PBEsol gives a ScFeGe(100) slab (space group I4/mmm) (slab thickness = 7.8 Å) a specific surface energy of 2.1 J m-2. r2SCAN+rVV10 predicts that Si substituting for Sb (site 4 of 5) in InSb₅Te₉ (space group P3m1) (doped with 6.67% silicon) has an a-axis length of 4.258 Å, a c-axis length of 30.76 Å, an average nearest-neighbor distance at the 6-coordinate dopant site of 2.901 Å and a ΔV/V (per-atom volumes) of -1.016 %.